First-principles data

Within HSE06 hybrid DFT, Gd on Ca's site in BaCa5Te6 (C2/m) (site 4h at 0 0.16 0.5) (remark: further charges may be stable; 4f levels left out) is found to have an E(+/0) - E$_{VBM}$ of 2.22 eV and an E$_{CBM}$ - E(+/0) of 0.04 eV.
Within r²SCAN with HSE06 band edges, a Sn-on-Sr antisite defect in tetragonal strontium stannate (I4/mcm, No. 140) (remark: further charges may be stable) is found to have a ZPL (h⁺ capture at q = 0) of 2.06 eV, a lattice relaxation energy for hole capture by the 0 charge state of 1.09 eV, an avg. phonon energy (h⁺ capture at q = 0) of 42 meV, a lower bound on the Huang–Rhys factor S for hole capture in charge state 0 of 26.2, a classical activation barrier to radiationless hole capture at a centre of charge 0 of 0.22 eV and a luminescence peak if a centre of charge 0 captures a hole radiatively of 0.98 eV.
the hexagonal YSc$_6$Zr(10$\bar{1}$1) surface (P$\bar{6}$m2, No. 187) (YSc termination above ScZr) was studied in r2SCAN meta-GGA, where its workfunction equals 3.12 eV.
A random solid solution of Ti$_5$Se$_3$Te (I4/m, No. 87) was studied in r2SCAN meta-GGA, where its average Ti–Se bond length equals 2.64 Å and its average Ti–Te bond length equals 2.79 Å.